Formula & Space group & System & Method & Remark & Result \\
\hline
tetragonal Cu$_2$La$_4$O & I4/mmm, No. 139 & neutral vacancy on the O sublattice ($\mathrm{V_{O}}$), relative to the pure elements, supercell of 35 atoms & BEEF-vdW & doubtful: it includes the strain energy of another functional's geometry & E$_f$ 6.47 eV \\
cubic InAgFr$_2$Cl$_6$ & Fm$\bar{3}$m, No. 225 & Pb-for-In substitution ($\mathrm{Pb_{In}}$), 1-in-4 replacement & r2SCAN meta-GGA & - & unit-cell parameter a 10.64 Å; average bond length at the dopant site (6 nearest neighbors) 2.773 Å; volume change per atom 1.779 % \\
tetragonal Zn$_2$RuSc$_2$ & I4/mmm, No. 139 & In-for-Zn substitution ($\mathrm{In_{Zn}}$), 1-in-10 replacement & r2SCAN-L & - & density of states N(E) averaged over approximately E$_F$ ± 0.4 eV 0.418 states/eV per atom \\
Cr3Si-type RhNb$_3$ & - & As-for-Rh substitution ($\mathrm{As_{Rh}}$), 1-in-8 replacement & HSE06 hybrid DFT & - & substitution energy -0.20 eV \\
AuAg & P-6m2 & Cd substituting for Au, 12.5% Cd & rSCAN & - & density of states N(E) averaged over approximately E$_F$ ± 0.4 eV 0.262 states/eV per atom \\
LuBi3O6 & R-3 & - & HSE06 hybrid DFT & - & theoretical largest eigenvalue gap in the neighborhood of the Fermi level 3.591 eV; theoretical ε(lowest unoccupied) − ε(highest occupied) 3.591 eV \\
rhombohedral GeSi$_7$ & R3m, No. 160 & - & r2SCAN meta-GGA & - & unit-cell parameter a 3.867 Å; lattice parameter c 75.76 Å \\
tetragonal AgLi$_2$NaI$_4$ & I$\bar{4}$2m, No. 121 & (100)-oriented surface, 9.9 Å slab & DFT-LDA & - & ionization potential 5.84 eV \\
trigonal Th$_2$N$_2$S & P$\bar{3}$m1, No. 164 & (11$\bar{2}$0)-oriented surface, 15.9 Å slab & HISS+SOC & - & theoretical energy gap 2.61 eV \\
orthorhombic Ti$_2$Zr$_2$HfN$_5$ & Immm, No. 71 & (010)-oriented surface, 8.9 Å slab & r2SCAN+SOC & - & density of states N(E) averaged over approximately E$_F$ ± 0.2 eV 0.486 states/eV per atom \\
rhombohedral calcium zirconate & R3c, No. 161 & (11$\bar{2}$0)-oriented surface, 11.3 Å slab & DFT (PBEsol) & - & ionization potential 5.99 eV \\
cubic Mg$_6$Si$_2$N & Fm$\bar{3}$m, No. 225 & - & BEEF-vdW & - & bulk modulus B 65 GPa \\